- RuF5 adsorbed on Ru(0001) precovered with 5.9 CH3 per nm², 1.02 nm² cell: rev-vdW-DF2 Bader net charge Q$_{ads}$ -1.64 e, work function change upon adsorption, ΔΦ 1.82 eV, ω$_{max}$ of the adsorbate (harmonic) 582 cm⁻¹
- gaseous TeH(tBu), name: (tert-butyl)hydridotellurium: binary-encounter-Bethe (BEB) theory on G0W0 levels//ωB97X-D3(BJ) (remark: this method missed its lab check) maximum total ionisation cross section by electron impact 17.9 Å²
- w-indium nitride, vanadium at the indium position, defects of charge +2, no scattering by free electrons or holes, mean over crystal directions: HSE06 (partly with r2SCAN force constants) + T-matrix and Boltzmann transport (remark: the same calculation in r2SCAN missed its lab check on dopants that give free carriers; the defect's scattering is probably a little low; the change in the bonds probably reaches beyond the atoms calculated; from a small supercell, whose images affect the defect strongly) defect concentration at which κ$_{latt}$(300 K) is 10% below its defect-free value 4.2e+18 per cm³, defect concentration at which κ$_{latt}$(300 K) is 50% below its defect-free value 8.9e+19 per cm³
- unpassivated Ge(100) reconstructed into asymmetric dimers with p(2×2) periodicity, band of the antisymmetric deformation of CH3 bonded to N (4 modes per cell) at the reacting site after the step SiMe3(NMe2) → SiMe3* + NMe2*, cell covering 1.3 square nanometres: r2SCAN+rVV10 (remark: the product may have lower forms) mean harmonic wavenumber weighted by IR intensity 1469 cm⁻¹, harmonic freq. (deuterated, H → D) 1058 cm⁻¹
- strontium fluoride [Fm-3m], fluorite structure, (001)[100] shear, other stress components relaxed: RPBE shear stress based on instantaneous area at a shear strain γ of 1.4% 0.33 GPa, shear stress based on instantaneous area at a shear strain γ of 3.5% 0.81 GPa, shear stress based on instantaneous area at a shear strain γ of 7% 1.62 GPa, shear stress based on instantaneous area at a shear strain γ of 10.5% 2.41 GPa, shear stress based on instantaneous area at a shear strain γ of 14% 3.18 GPa, shear stress based on instantaneous area at a shear strain γ of 17.5% 3.91 GPa
- platinum dialuminide [Fm-3m], interstitial boron atom, B on the Pt site with the host atom pushed off it, p(B$_2$H$_6$) = p(H$_2$) = 1 bar, assuming no compound formation: r2SCAN meta-GGA (remark: not checked against measurements; the lowest interstitial has a host atom off its site, which may take a high barrier to reach; in the undisturbed crystal it would dissolve less, bind to vacancies much more strongly and perhaps move faster) log10 of the boron solubility (atoms per host atom) at 100 °C -12.6, log10 of the boron solubility (atoms per host atom) at 400 °C -4.3
- clean Rh(100) surface after uptake of 0.9 Cl atoms/nm², reaction 1/2 Cl2(g) → Cl(surface), simulation cell with a 1.15 nm² cross-section parallel to the surface: rev-vdW-DF2//r2SCAN+rVV10 (remark: r2SCAN+rVV10 missed its lab check) mean differential reaction energy over the range from zero to this coverage -2.40 eV
- B1 magnesium oxide, interstitial oxygen, spin-polarized, total moment 1 μB at charge state +1 and 0 μB at charge state 0: DD-r2SCAN (remark: such values missed their lab check) emission FWHM at 0 K for electron capture in charge state +1 0.72 eV
- monoclinic zirconia, defect pair of hafnium at the zirconium position and silicon at the zirconium position, charge state 0, C1 symmetry: HSE06 at r2SCAN's lattice (remark: the structure may be metastable in r2SCAN) mean Si–O distance (defect Si to 3 O neighbours) 1.651 Å
- bilayer of GaSe-type GaInS2 (S-In-Ga-S from the bottom) on GaSe in AbbA CbbC stacking, stacking notation starts at the bottom, capitals mark anions, common in-plane lattice imposed on the layers: HSE06 on r2SCAN+rVV10 geometries (remark: not checked against measurements) vacuum-aligned VBM (upper-side vacuum as zero, at 0.17 of the Γ-to-K path) -5.844 eV, fraction of the VBM state localized on layer 1 from the bottom 85 %, fraction of the VBM state localized on layer 2 from the bottom 15 %, Γ-valley conduction band edge E$_c$ relative to the vacuum level on the upper side -3.888 eV, wavefunction weight on layer 1 from the bottom at the conduction band edge E$_c$ 5 %, wavefunction weight on layer 2 from the bottom at the conduction band edge E$_c$ 95 %
- single oxygen vacancy with an added SH unit near the amorphous SiO$_2$/amorphous InGaZnO$_4$ heterointerface, 1.3 Å deep in a-InGaZnO$_4$, measured from interface 1: r2SCAN meta-GGA (remark: one site in one model; a metastable level in HSE06; the glass itself may hold the carrier; the passivant doesn't stay bonded at the defect; includes a wider rearrangement of the stack; the same calculation in HSE06 missed its lab check) trap energy E$_T$ − E$_V$ for the +3/+2 transition, with respect to the a-InGaZnO$_4$ valence band 1.45 eV, trap energy E$_T$ − E$_V$ for the +2/+1 transition, with respect to the a-InGaZnO$_4$ valence band 0.13 eV
- otherwise adsorbate-free Si(001)-(2×1), reaction CH3* → CH2* + H* (decomposition of an adsorbed fragment; the group's H moves to a surface Si atom that is bonded to its site, and its C atom bonds to a surface Si atom that is bonded to its site) at neighbouring atoms of two dimers in one row (Si-CH3 and Si-H), calculated in a cell of 2.36 square nanometers: HSE06-D3(BJ)//r2SCAN+rVV10 (remark: not checked against measurements) reaction energy (to the product, at the best site found) 0.09 eV
- gas-phase reaction Mo(NH$_2$)Cl$_4$ + NH$_3$ → Mo(NH$_2$)$_2$Cl$_3$ + HCl: ωB97M-V//ωB97X-D3(BJ) (remark: this method missed its lab check on activation energies) activation enthalpy ΔH‡ at 298 K for the doublet pathway from isolated reactants 23.1 kJ mol⁻¹
- alpha-Al2O3 [R-3c], C on O's site next to Mg on Al's site, charge 0, spin 1/2, about C1 symmetry, nucleus: O with 3 Al at 1.82 to 2.06 Å and 1 Mg at 2.05 Å, 2.54 Å from the atom with the most spin: r2SCAN on HSE06 geometries (remark: in a test radical the isotropic part was over 25% off the all-electron value) Fermi contact hyperfine coupling a$_{iso}$ of ¹⁷O -31.6 MHz, anisotropic ¹⁷O hyperfine coupling constant b (A∥ = a + 2b) -9.71 MHz
- a 3-atom Sn cluster on bare C54-TiSi2(001), lowest form found, unreacted with the surface: DFT (PBEsol) (remark: the same calculation in r2SCAN+rVV10 missed its lab check; rests on an intact structure that is metastable against reacting with the surface; the program warned about an electronic state; the thin slab distorts; the surface is metastable, as it has a lower form) average binding energy per atom of the supported cluster, free-atom reference (positive = bound) 4.11 eV
- aqueous conversion of [Te(H2PO4)(OH)3] (seesaw, singlet, ligand bound by 1 phosphoryl O, protonated at phosphoryl O ×2) to [Te(H2PO4)(OH)3(H2O)] (square pyramidal, singlet, ligand bound by 1 phosphoryl O, protonated at phosphoryl O ×2), balanced by liquid water; ligand, in any protonation state: phosphate: r2SCAN-D4/SMD//B3LYP-D4 with no outer waters (remark: not checked against measurements) standard Gibbs free energy change at 25 °C 6.1 kJ mol⁻¹
- gaseous Si(OH)(OtBu), name: (tert-butoxo)(hydroxo)silicon: binary-encounter-Bethe (BEB) theory on G0W0 levels//ωB97X-D3(BJ) (remark: not checked against measurements) total electron-impact ionization cross section at 10 eV 0.137 Å², total electron-impact ionization cross section at 12 eV 0.650 Å², total electron-impact ionization cross section at 15 eV 2.32 Å², total electron-impact ionization cross section at 20 eV 6.35 Å², total electron-impact ionization cross section at 30 eV 12.3 Å², total electron-impact ionization cross section at 50 eV 17.2 Å²
- 5-coordinated surface site of GaF$_3$ (01-12), reaction Ga(acnac)2* + F* + Hacnac(g) → Ga(acnac)3* + HF(g) (acnac = 4-iminopent-2-en-2-olate) at a top Ga atom (originally bonded to 5 F), simulation cell with a 2.01 nm² cross-section parallel to the surface: rev-vdW-DF2//r2SCAN+rVV10 (remark: not checked against measurements; a state may be metastable) reaction energy of the ligand's uptake 0.21 eV
- the aqueous oxidation of the Si-H bond of SiH2(GeH3)-H (a cluster model of SiGe) by H2O2 with F⁻, 3 further explicit waters, etchant at 1 mol/L, its parts already together, multistep oxidation: ωB97M-V/C-PCM//B3LYP-D4 (remark: this method missed its lab check) G(reactant complex) − G(separated reactants) at 25 °C 34.5 kJ mol⁻¹, Gibbs free energy of the first transition state (Si-O bond formation and 2 H transfers) relative to the separated reactants at 25 °C 71.1 kJ mol⁻¹, ΔG(INT) vs. separated reactants (adduct, 25 °C) 63.6 kJ mol⁻¹, ΔG(25 °C) for separated reactants → TS2 (Si–H and O–O cleavage with H–O formation and H transfer) 122.4 kJ mol⁻¹, ΔG$_{PC}$ relative to isolated reactants (T = 25 °C) -392.4 kJ mol⁻¹
- P ingress at the Si-terminated (021) face of ZrSi$_2$, lattice parameters c < a < b, P coverage 1.6 nm⁻², from the lowest-energy surface site to the lowest-energy site no deeper than 2.58 Å: rev-vdW-DF2 + harmonic transition-state theory (remark: not checked against measurements; rough, as the saddle is mainly a motion of other atoms; the saddle leads to a state with a displaced host atom) log₁₀ k (T = 200 °C, k in s⁻¹) -29.3, log₁₀ k (T = 300 °C, k in s⁻¹) -22.0, log₁₀ k (T = 400 °C, k in s⁻¹) -16.9
- reduced-density amorphous SiO$_2$, reaction Si-O + HCl → Si-Cl + H-O of one molecule with one Si-O bond, representative scissile bond of 1.63 Å, attacked Si center 4-fold coordinated by O, departing O 2-fold by Si with a bond angle of 127°: PBE0-D3(BJ) on r2SCAN+rVV10 geometries (remark: not checked against measurements; the glass is a bond-switching model) energy of the unreacted molecule adjacent to the bond vs. the isolated molecule and guest-free glass -0.41 eV
- a free-standing (010) film of 6 cation layers cut from polar orthorhombic (Pca21) ZrO2, polar axis c, 2×1 cell, bare, doped with 2 La for Zr and 1 O vacancy per 54 Å² cell, dopants in the outermost cation layer: PBEsol on r2SCAN+rVV10 geometries (remark: the same calculation in r2SCAN+rVV10 missed its lab check; includes a lasting rearrangement of the host; the doped film is only metastable with the dopants in the middle) E$_{seg}$(La) relative to mid-slab sites (negative if the segregated site is preferred) -0.404 eV per La
- gaseous As(NEt2)2(OH), name: bis(diethylamino)(hydroxy)arsine: binary-encounter-Bethe (BEB) theory on G0W0 levels//ωB97X-D3(BJ) (remark: not checked against measurements) energy of the electron-impact ionisation cross-section maximum 74 eV
- zinc-blende ZnSe [F-43m], arsenic at the selenium position, spin-polarized, total moment 0 μB at charge state +1 and 1 μB at charge state 0: HSE06 hybrid DFT (remark: one vibration describes it poorly; such values missed their lab check) ħω_eff, charge state q = +1, along the +1/0 configuration coordinate 19 meV, S$_{HR}$ in charge state 0, from the geometry of charge state +1 130, ħω_eff, charge state q = 0, along the +1/0 configuration coordinate 18 meV
- the aqueous cleavage of the Si-Br bond of Si(SiH3)3-Br (a cluster model of silicon after a halogen's etch) by OH⁻, 1 further explicit water, etchant at 1 mol/L, direct path with no adduct: LC-ωPBE-D3(BJ)/SMD//B3LYP-D4 (remark: this method missed its lab check; the change with temperature is unreliable; rough, as its top isn't a saddle; with so few waters the barrier may be far off) log10(k$_{Eyring}$/s⁻¹) per bond at 80 °C with 1 mol/L etchant 6.9
- a 5-atom Re cluster on monolayer 1T-PtSe2, lowest flat-lying form: r2SCAN+rVV10 (remark: the flat form isn't level) shortest intracluster Re–Re distance 2.26 Å, shortest interatomic distance to Se in the surface 2.38 Å, total Bader charge of the cluster 1.35 e, sum of the Hirshfeld spin moments of the cluster atoms 2.1 μB, E$_{adh}$, frozen free-cluster reference (positive = bound) 6.73 eV
- A-lanthanum oxide, defect pair of fluorine at the oxygen position and germanium at the lanthanum position, charge +2, on the O site with 6 La at 2.73 Å, atom: Ge with 4 O at 1.78 to 1.81 Å, part of the defect: PBEsol ΔSCF on r2SCAN geometries (remark: such values missed their lab check) Ge 2p binding energy minus that of germanium substituting for lanthanum in charge state +1 0.07 eV
- gaseous Sn(NH2)2, name: diamidotin: binary-encounter-Bethe (BEB) theory on G0W0 levels//ωB97X-D3(BJ) (remark: not checked against measurements) total electron-impact ionization cross section at 70 eV 10.3 Å², total electron-impact ionization cross section at 100 eV 9.80 Å², total electron-impact ionization cross section at 200 eV 7.52 Å², total electron-impact ionization cross section at 500 eV 4.30 Å², total electron-impact ionization cross section at 1000 eV 2.58 Å²
- bare Cu(110) surface, Al atom (in C2H6Al; bonded to 2 C, and to 5 Cu of the surface) of the adsorbed product of the step AlMe3 → AlMe2* + Me*, coverage 0.93 × 10¹⁴ cm⁻²: r2SCAN ΔSCF on r2SCAN+rVV10 geometries (remark: not checked against measurements; the product may have lower forms) core-level Al 2p3/2 binding-energy shift (relative to Al bonded to 3 C in gaseous AlMe3, after adding the adsorbate-free surface's work function) -2.26 eV, initial-state part of the Al 2p3/2 shift (relative to Al bonded to 3 C in gaseous AlMe3, after adding the adsorbate-free surface's work function) 1.10 eV, final-state (screening) part of the Al 2p3/2 shift (relative to Al bonded to 3 C in gaseous AlMe3, after adding the adsorbate-free surface's work function) -3.36 eV
- amorphous In-Ga-Zn oxide (In:Ga:Zn = 2:1:1), O atom (bonded to 4 In; 3.51 Å from the defect) at an O vacancy (charge +2; the missing O was bonded to 1 In and 2 Ga; nearest metals Ga at 1.7 Å, Ga at 2.2 Å, In at 2.3 Å, Zn at 3.1 Å and In at 3.3 Å): r2SCAN meta-GGA (remark: such values missed their lab check; a learned potential made the glass; includes a lasting rearrangement of the glass) ¹⁷O quadrupole coupling C_Q (eQV_zz/h) 2.50 MHz, electric field gradient asymmetry parameter 0.32
- rutile titanium dioxide [P4$_2$/mnm], defect pair of aluminum at the titanium position and an interstitial hydrogen atom, charge 0, atom: O with 2 Ti at 1.89 to 1.96 Å and 1 Al at 1.91 Å, 1.9 Å from the defect: r2SCAN meta-GGA ground-state q$_{Bader}$(O) -1.27 e, shift in the QTAIM atomic charge of O from its value in the defect-free crystal -0.10 e
- indium zinc oxide (amorphous, 1 In per 5 Zn), Zn atom (bonded to 4 O; 3.59 Å from the defect) (the lower in shift of 2 such) at an O vacancy holding one H (charge +1; as H on metal; the missing O was bonded to 2 In and 2 Zn; nearest metals Zn at 2.0 Å, Zn at 2.0 Å, In at 2.2 Å, In at 2.9 Å and Zn at 3.2 Å): r2SCAN meta-GGA (remark: not checked against measurements; a learned potential made the glass; without the cell's charged background, about 0.2 eV higher per unit of positive charge; with the core hole its sign may differ) initial-state Zn 1s binding energy relative to the average for zinc in the defect-free film -0.03 eV, Zn 1s BE shift (initial state only, same atom, defective minus pristine) 0.08 eV